Calculated properties

Q: What does r²SCAN give for Y₂Sc₄C₃S₃ (space group C2/c)?
A: The formation energy per atom is -1.50 eV per atom.

Q: What does r2SCAN+rVV10 give for Cs₃US₄ (space group P2/c)?
A: The formation energy per atom is -1.61 eV per atom.

Q: What does r2SCAN+rVV10 give for InGaBi2 (space group I-42d)?
A: The formation energy per atom is -0.01 eV per atom.

Task: estimate the r²SCAN result for Ti₂Nb₄Al₃C₃ (space group C2/c).
Answer: formation energy per atom -0.68 eV per atom

Task: estimate the r²SCAN result for Ra2ZnF6 (space group I4/mmm).
Answer: formation energy per atom -3.61 eV per atom

Task: estimate the r2SCAN+U result for TlNiPuF6 (space group P-31c).
Answer: formation energy per atom -2.95 eV per atom

Q: What does r²SCAN give for TbPdSb (space group P6₃/mmc)?
A: The formation energy per atom is -1.15 eV per atom.

Task: estimate the r²SCAN result for Ag₂F₃ (space group C2/c).
Answer: formation energy per atom -1.25 eV per atom

Q: What does r²SCAN give for MnPt2Zn2 (space group Cmmm)?
A: The formation energy per atom is -0.53 eV per atom.

Task: estimate the r²SCAN result for La₂Zn₃Si₆ (space group Cmcm).
Answer: formation energy per atom -0.40 eV per atom

Q: What does r²SCAN give for Mg₂Rh₅ZnB₂ (space group P4/mbm)?
A: The formation energy per atom is -0.63 eV per atom.

Q: What does r²SCAN give for LiAgF₄ (space group C2/m)?
A: The formation energy per atom is -1.88 eV per atom.